Formula; Symmetry; Method; Formation energy [eV per atom]
ScGeSbTe4; R3m; vdW-DF-C09; -0.52
VFeCoAg; No. 47; SevenNet-l3i5 (machine-learned potential); 0.27